Within DFT (r2SCAN), Bi incorporated on the Pb sublattice (Bi(Pb)) in Sr₂CaPbSe₄ (strontium calcium lead selenide) [P2/m, #10] (1/4 substitution) is found to have a substitution energy of 2.14 eV.